Computed values

cubic Cu (Fm3̄m, cubic), Co-Ti complex formed by replacing two Cu atoms with one Co and one Ti, 4.39 Å pair in a 108-site cell, parent sites 4.37 Å apart, 2 host atoms common to both first shells; r²SCAN (remark: a lower filling of the d orbitals may be missing); Co magnetic moment 1.87 μB; Ti magnetic moment 0.00 μB
baddeleyite (ZrO₂), Ga_{Zr}-N_{O} pair, charge +3, spin 1/2, on the O site with 3 Zr at a mean 2.09 Å, about C1 symmetry, nucleus: Zr with 6 O at 2.00 to 2.29 Å and 1 N at 2.79 Å, 2.79 Å from the atom with the most spin; r²SCAN on HSE06 geometries; ⁹¹Zr quadrupole coupling constant CQ 57.3 MHz; integrated spin magnetization in the atom's Voronoi volume 0.018 electrons
cubic BN, Feᵢ defect, q = +1, spin S = 1/2; r²SCAN (remark: rough, as an atom is too loosely held to be harmonic); Fe–B bond-stretching stiffness for each of the 2 B atoms closest to Fe 18.9 eV/Å²; spring constant for stretching between iron and the 3rd closest boron atom 17.2 eV/Å²; spring constant along the line from iron to the 4th closest boron atom 16.0 eV/Å²; Fe–N bond-stretching stiffness for each of the 2 N atoms closest to Fe 18.6 eV/Å²; spring constant for stretching between iron and the 3rd closest nitrogen atom 15.6 eV/Å²; spring constant along the line from iron to the 4th closest nitrogen atom 12.3 eV/Å²
MoO₂Br₂(ads) → MoOBr₂(ads) + O(ads) on Mo(321) at a B precoverage of 16.2 nm⁻², A = 1.11 nm²; harmonic transition-state theory on r²SCAN+rVV10//rev-vdW-DF2 (remark: the same calculation in rev-vdW-DF2 missed its lab check on clean surfaces' barriers; it may split as it lands; the barrier may be too high, as the path starts above the reactants' lowest state; the surface itself rearranges; the layer rearranges into a higher form than its reference, and a lower one may exist; the search may have missed a lower arrangement of the layer; a lower path, on which other bonds change too, may exist; may be too fast, as any rise to the separated fragments isn't counted; further bonds break past the saddle); log10 k_fwd (s⁻¹) at 200 °C 4.3; log10 k_fwd (s⁻¹) at 300 °C 5.9; log10 k_fwd (s⁻¹) at 400 °C 7.1
reactant complex of the gas-phase protolysis WH2Cp2 + H2O2 → WH(OOH)Cp2 + H2, singlet state; ωB97X-D3(BJ); W-H bond length (bond that breaks during the reaction) 1.71 Å; W-H MBO (bond broken on reaction) 0.86; H-O bond length (bond that breaks during the reaction) 0.99 Å; H-O MBO (bond broken on reaction) 0.91; r(W–O) for the bond made in the reaction 3.64 Å; MBO of the W–O bond that forms in the reaction 0.00
SiH₃CH₃* dissociating to SiH₂CH₃* + H* on Co/Si-terminated CoSi(100) at 3.2 Me-amd/nm², 1.56 nm² cell, Me-amd: N,N'-dimethylacetamidinate; optB88-vdW//rev-vdW-DF2 (remark: the same calculation in rev-vdW-DF2 missed its lab check on clean surfaces' barriers; the layer has a lower arrangement that the search missed); TS energy vs. gas-phase reactant 0.20 eV
AlN, Ca_{Al}-Vac_{N} pair, charge -2, atom: Al with 3 N at 1.92 to 1.98 Å, 1.9 Å from the defect; PBEsol ΔSCF on r²SCAN geometries (remark: such values missed their lab check, which had only other elements); Al 2p core-electron binding energy shift (ΔCEBE) relative to the pristine lattice -1.55 eV
polar orthorhombic (Pca21) HfO₂ with Tb on 12.5% of the cation sites and compensating vacancies on 3.12% of the O sites, 0 GPa, Hf₂₈Tb₄O₆₂ quasirandom supercell, single configuration; r²SCAN+rVV10; average anion off-centring along the polar direction, relative to the fluorite sites 0.243 Å
F-decorated V_O near the interface between SiO₂ and the polar GaN surfaces, GaN(0001)/a-SiO₂, Ga face, interface 1, distance 1.2 Å into a-SiO₂; HSE06 (remark: one site in one model); net spin moment, q = +1 0.00 μB; nearest-neighbor distance of the F atom, to Si, charge state +1 1.680 Å; IAO charge on the fluorine atom (q = +1) -0.48 e
TiSi₂(111) surface reaction Ti(CH₃)Cl₃* → Ti(CH₂)Cl₃* + H* (C54 structure, Si-terminated slab, 17.6 at./nm² of preadsorbed Ti), A = 1.36 nm²; optB88-vdW//rev-vdW-DF2 (remark: the same calculation in rev-vdW-DF2 missed its lab check on clean surfaces' barriers; the program warned about an electronic state; it may split as it lands); forward barrier Ea,fwd, referenced to the adsorbed reactant 0.44 eV
SrZrO₃ perovskite with 2 Ga on Zr sites and 1 oxygen vacancy per 8 f.u., most favourable arrangement found, vanishing stress tensor, Amm2, pseudocubic setting with a ≤ b ≤ c; PBEsol (remark: not checked against measurements; its symmetry isn't settled); lattice constant a 4.036 Å; length of lattice vector b 4.036 Å; c lattice parameter 4.051 Å; formula-unit volume 65.99 Å3; ⟨B–X–B⟩ angle (B = octahedral cation, X = bridging anion) 158.9 deg; largest absolute difference between a cell angle and 90° 0.1 deg
cobalt at the coherent Rh(111)//Ru(0001) interphase boundary, Rh-site substitution 1.1 Å from the interfacial plane, one impurity atom per 0.75 nm², supercell of 1:1 surface unit cells, 0° in-plane rotation, -0.6% and -0.6% strain applied to Ru; r²SCAN (remark: not checked against measurements; an idealized interface, with no sites tried inside the Ru); segregation energy relative to a substitutional site in bulk Rh (negative = favorable segregation) 0.18 eV
the reaction Sc(Me-amd)Cp2* → Sc(Me-amd)(Cp)* + (Cp)* on Al/Sc-terminated Al3Sc(111) precovered with 2.0 (Cp) per nm², 2.03 nm² cell, Me-amd: N,N'-dimethylacetamidinate; harmonic transition-state theory on r²SCAN+rVV10//rev-vdW-DF2 (remark: the same calculation in rev-vdW-DF2 missed its lab check on clean surfaces' barriers; the path may rise further; only an estimate, as no saddle converged; may be too fast, as any rise to the separated fragments isn't counted); log10 k_fwd (s⁻¹) at 200 °C 3.8; log10 k_fwd (s⁻¹) at 300 °C 5.2; log10 k_fwd (s⁻¹) at 400 °C 6.2
substitutional Zr at the Si site 2.1 Å below the Sc-terminated ScSi(010) surface, lattice constants c < a < b, Zr shifts off the site in the relaxed structure; RPBE on rescaled rev-vdW-DF2 geometries (remark: the same calculation in rev-vdW-DF2 missed its lab check on pure metals; a host atom moved far off its site; reference state: run without spin, though it may be magnetic); impurity segregation energy, E(this site) − E(same site type 5.4 Å deep) -0.75 eV
heavily Cd-doped γ-InSe (R3m), [Cd] = 3.4×10²⁰ cm⁻³ (2% of In sites), layered bulk, q = 0 dopants in a periodic supercell, site adjacent to 3 Se and 1 In on the +z side of its layer, cell fixed at the host r2SCAN+rVV10 lattice, dopant site 3m, spin-orbit coupling not included; LAK on r²SCAN+rVV10 geometries (remark: not checked against measurements; another form is close in energy, and other methods may prefer it); EV − EF 0.222 eV; conduction band minimum relative to the Fermi level 1.360 eV
palladium at the coincidence-lattice interface between the (110) face of Mo and the (001) face of TiN, ground-state interstitial site, one solute per 0.84 nm² of interface, 12:10 surface-cell match, rotation angle 26.2°, TiN under -1.9% and -4.1% in-plane strain; r²SCAN (remark: not checked against measurements; an idealized interface, with no sites tried inside the TiN); segregation energy relative to a substitutional site in bulk Mo (negative = favorable segregation) -0.82 eV
F-decorated V_N near the interface between Si₃N₄ and the polar GaN surfaces, GaN(0001)/a-Si₃N₄, Ga face, interface 1, distance 3.4 Å into a-Si₃N₄; HISS (remark: one site in one model; the same calculation in HSE06 missed its lab check); defect transition level (+2/0) above EV of GaN 2.52 eV
amorphous gallium-zinc oxide (2:1 Ga:Zn), O atom (bonded to 2 Ga and 1 Zn; 2.73 Å from the defect) at an O vacancy holding one H (charge +1; as H on metal; the missing O was bonded to 2 Ga and 1 Zn; nearest metals Ga at 2.1 Å, Zn at 2.4 Å, Ga at 2.5 Å, Ga at 2.6 Å and Zn at 3.2 Å); HSE06 on r²SCAN geometries (remark: such values missed their lab check; a learned potential made the glass); nuclear quadrupole coupling constant C_Q of ¹⁷O 4.59 MHz
orthorhombic ZrSi₂ (Cmcm, orthorhombic), molybdenum diffusing by the vacancy mechanism, substitutional on the Zr site, bound to V_Zr, lattice parameters c < a < b; PBEsol on r²SCAN geometries (remark: the same calculation in r2SCAN missed its lab check; an upper bound); diffusion activation energy at constant vacancy concentration 4.56 eV
a Si dangling bond (backed by three N) with added Cl near the interface of Si3N4 on the polar faces of Al0.25Ga0.75N, 1.0 Å into the amorphous Si3N4 from interface 2, the N face, (000-1), of Al0.25Ga0.75N against Si3N4; HSE06 (remark: one site in one model; the site was built around H, so may be tight; a lower structure may be missing; not checked against measurements); energy change upon passivation, with atoms supplied by or released as Cl₂ molecules and the Fermi energy at the center of the Al₀.₂₅Ga₀.₇₅N bandgap (negative when exothermic) -1.05 eV; energy of passivation by HCl with release of 1/2 H₂ (exothermic if negative), Fermi level at mid-gap of Al₀.₂₅Ga₀.₇₅N -0.07 eV
ZnSe, Fe_{Zn} defect, M_tot = 5 μ_B at q = +1, M_tot = 4 μ_B at q = 0; r²SCAN; configuration coordinate displacement ΔQ for the +1/0 transition 1.57 amu^½ Å; largest atomic displacement between the +1 and 0 charge states 0.05 Å
gas-phase dissociative electron attachment e⁻ + BMe2(CH2Ph) → BMe2⁻ + CH2Ph; B2GP-PLYP-D3(BJ)//ωB97X-D3(BJ) (remark: not checked against measurements; spin-contaminated); thermochemical threshold Eth(0 K) 4.02 eV
B1-MgO/B1-ZnO (111) superlattice, alternating 2 and 1 cation layers, zero stress, space group P3̄m1, pseudocubic axes with a ≤ b ≤ c; r²SCAN+rVV10 (remark: not checked against measurements); lattice constant a 4.212 Å; length of lattice vector b 4.212 Å; c lattice parameter 4.212 Å; formula-unit volume 18.68 Å3; largest absolute difference between a cell angle and 90° 0.1 deg
clean 4H-SiC (112̄0), O atom (bonded to H and C, and to Si of the surface) of intact adsorbed EtOH, coverage 0.93 × 10¹⁴ cm⁻²; r²SCAN ΔSCF on r²SCAN+rVV10 geometries (remark: at best metastable, as a reacted form is lower); BE(O 1s) relative to E_vac of the surface prior to adsorption (single-line experimental calibration) 539.15 eV